DFT results

optB88-vdW gives Ir1 Nb1 Ta1 V1 [F-43m] (on the lattice of TiTaNbIr) a lowest optical phonon at the zone centre (negative if imaginary) of 129.7 cm⁻¹.